First-principles data

formula  system  theory  remark  result
H2O adsorbed on the O-precovered (13.0 nm⁻²), Ni/Si-terminated NiSi(111) surface  1.16 nm² cell  optB88-vdW//rev-vdW-DF2  the same calculation in rev-vdW-DF2 missed its lab check on clean surfaces; the surface itself rearranges; the layer rearranges into a lower form than its reference; the layer has a lower arrangement that the search missed; may include a further rebuilding of the surface  Ead (negative = bound) -1.13 eV; change in adsorbate binding energy from the clean surface (positive = weakened, negative = strengthened) -0.57 eV
DMA on the clean TaC(100) surface  coverage 0.78 per nm², intact  vdW-DF2  the same calculation in r2SCAN+rVV10 missed its lab check  energy of adsorption, negative when adsorption is favorable -1.09 eV
aniline adsorbed on AlN(10-10), with one NH2 on each top Al and one H on each top N  coverage 1.08 per nm², intact  ωB97M-V//r²SCAN+rVV10  not checked against measurements  energy of adsorption, negative when adsorption is favorable -0.65 eV
MoF5 adsorbed on CH3-precovered Mo(110) with 7.1 CH3 per nm²  1.12 nm² cell  RPBE//rev-vdW-DF2  the same calculation in rev-vdW-DF2 missed its lab check on clean surfaces; the layer rearranges into a higher form than its reference, and a lower one may exist  Ead (negative = bound) -0.41 eV
Si2Cl6 on Ge(100)-(2×1) with each dimer atom capped by a single H  coverage 0.78 per nm², intact  r²SCAN+rVV10  not checked against measurements  energy of adsorption, negative when adsorption is favorable -0.50 eV
SiH3CH3 adsorbed on Si-terminated Mo3Si(110) precovered with 3.0 CO per nm²  1.35 nm² cell  rev-vdW-DF2  this method missed its lab check on clean surfaces  Ead (negative = bound) -1.40 eV; change in adsorbate binding energy from the clean surface (positive = weakened, negative = strengthened) 0.03 eV
HfCp(NMe2)3 adsorbed on bare GaN(10-10)  coverage 0.55 per nm², intact  r²SCAN+rVV10  not checked against measurements; partly dissociated, with a bond stretched by over 18%; at best metastable, as a reacted form is lower in r2SCAN+rVV10  energy of adsorption, negative when adsorption is favorable -3.65 eV
atomic I adsorbed on Si-terminated IrSi(011) (axes b < a < c) precovered with 4.4 PF3 per nm²  1.57 nm² cell  r²SCAN+rVV10//rev-vdW-DF2  the same calculation in rev-vdW-DF2 missed its lab check on clean surfaces  Ead (negative = bound) -2.31 eV; change in adsorbate binding energy from the clean surface (positive = weakened, negative = strengthened) 0.37 eV
SiH3Cl adsorbed on Si-terminated MnP-structured RhSi(011) (b < a < c) precovered with 15.2 F nm⁻²  1.58 nm² cell  optB88-vdW//rev-vdW-DF2  the same calculation in rev-vdW-DF2 missed its lab check on clean surfaces; the surface itself rearranges; the layer rearranges into a lower form than its reference; an adsorbed state may be short-lived; the layer has a lower arrangement that the search missed; may include a further rebuilding of the surface; the layer is metastable  Ead (negative = bound) -0.37 eV
AlHCl2 adsorbed on Al/Ru-terminated RuAl(110)  -  r²SCAN+rVV10//rev-vdW-DF2  the same calculation in rev-vdW-DF2 missed its lab check; some starts fell apart, so it may be short-lived; the slab's lower magnetic state isn't used  Ead (negative = bound) -3.31 eV; formation energy w.r.t. Al(s) + HCl(g) + H2(g) -4.98 eV
CH4 on Si-terminated NbSi2(10-12) with a preadsorbed CH3 density of 7.8 × 10¹⁴ cm⁻²  1.53 nm² cell  rev-vdW-DF2  this method missed its lab check on clean surfaces; the surface itself rearranges; may include a further rebuilding of the surface  Ead (negative = bound) -0.15 eV; change in adsorbate binding energy from the clean surface (positive = weakened, negative = strengthened) -0.01 eV
Ir(acac)(CO)2 adsorbed on Ir(111) precovered with 5.6 NH per nm²  1.61 nm² cell, acac: acetylacetonate  RPBE//rev-vdW-DF2  the same calculation in rev-vdW-DF2 missed its lab check on clean surfaces; the layer has a lower arrangement that the search missed; the search may have missed a lower arrangement of the layer  Ead (negative = bound) -0.09 eV
AlMe2(OiPr) adsorbed on bare monoclinic HfO2(001)  coverage 0.95 per nm², intact  rev-vdW-DF2//r²SCAN+rVV10  not checked against measurements; counts from the monomer, though the vapour can be largely dimers; the surface is metastable, as it has a lower form; at best metastable, as a reacted form is lower in r2SCAN+rVV10; a bond of the surface opens  energy of adsorption, negative when adsorption is favorable -3.58 eV
RuCl2(CO)3 adsorbed on Ru/Si-terminated CsCl-type RuSi(110) precovered with 6.2 CH3 per nm²  0.97 nm² cell  rev-vdW-DF2  this method missed its lab check on clean surfaces; the surface itself rearranges; the layer rearranges into a higher form than its reference, and a lower one may exist; an adsorbed state may be short-lived  Ead (negative = bound) -1.51 eV; change in adsorbate binding energy from the clean surface (positive = weakened, negative = strengthened) 1.64 eV
O3 adsorbed on PF3-precovered Ru(0001) with 2.9 PF3 per nm²  1.02 nm² cell  rev-vdW-DF2  this method missed its lab check on clean surfaces; an adsorbed state may be short-lived; only a state on top of the layer, and a chemisorbed one may have been missed; it may split as it lands  Ead (negative = bound) -0.14 eV
Ni(CH2CHCH2)2 adsorbed on the Si-terminated NiSi2(111) surface precovered with 15.6 Si atoms/nm²  1.15 nm² cell  optB88-vdW//rev-vdW-DF2  the same calculation in rev-vdW-DF2 missed its lab check on clean surfaces  Ead (negative = bound) -2.09 eV; change in adsorbate binding energy from the clean surface (positive = weakened, negative = strengthened) 0.90 eV
atomic Cl on Ni2Si(100) (δ phase, axes b < a < c, Ni-terminated) precovered with 5.7 CO per square nanometre  1.05 nm² cell  rev-vdW-DF2  this method missed its lab check on clean surfaces  Ead (negative = bound) -3.24 eV; change in adsorbate binding energy from the clean surface (positive = weakened, negative = strengthened) 0.32 eV
aniline adsorbed on α-quartz SiO2(10-10) with 7.6 vicinal silanols per nm²  coverage 0.76 per nm², intact  HSE06-D3//r²SCAN+rVV10  the same calculation in r2SCAN+rVV10 missed its lab check  energy of adsorption, negative when adsorption is favorable -0.83 eV
TaCl5 on fluorinated bixbyite Y2O3(111) (3.1 bridging F/nm²)  coverage 0.52 per nm², intact  r²SCAN+rVV10  not checked against measurements  energy of adsorption, negative when adsorption is favorable -3.24 eV
GaMe3 adsorbed on GaAs(100)-(2×2), ending in As dimers with one H each  coverage 0.78 per nm², intact  HSE06-D3//r²SCAN+rVV10  not checked against measurements  energy of adsorption, negative when adsorption is favorable -0.97 eV
ZrCp(NMe2)3 adsorbed on Si(111), with one Cl on each top Si atom  coverage 0.87 per nm², intact  r²SCAN+rVV10  not checked against measurements; the gap nearly closes, so it's sensitive to the cell and method  energy of adsorption, negative when adsorption is favorable -0.61 eV
adsorbed Ti(C6H6)2 on Si/Ti-terminated Ti5Si3(0001)  -  r²SCAN+rVV10//rev-vdW-DF2  the same calculation in rev-vdW-DF2 missed its lab check; run without spin, with rev-vdW-DF2's change with spin added  Ead (negative = bound) -2.69 eV; formation energy w.r.t. Ti(s) + CH4(g) + H2(g) 11.62 eV
EtOH adsorbed on fluorinated anatase TiO2(001), with 4.7 terminal F per nm²  coverage 0.78 per nm², intact  HSE06-D3//r²SCAN+rVV10  not checked against measurements; the real surface's reconstruction is left out  energy of adsorption, negative when adsorption is favorable -1.10 eV
H2 adsorbed on Al-terminated γ-TiAl(110) precovered with 7.3 I per nm²  1.37 nm² cell  optB88-vdW//rev-vdW-DF2  the same calculation in rev-vdW-DF2 missed its lab check on clean surfaces; the surface itself rearranges; the layer rearranges into a lower form than its reference; an adsorbed state may be short-lived; the search may have missed a lower arrangement of the layer; may include a further rebuilding of the surface  Ead (negative = bound) -0.06 eV; change in adsorbate binding energy from the clean surface (positive = weakened, negative = strengthened) -0.01 eV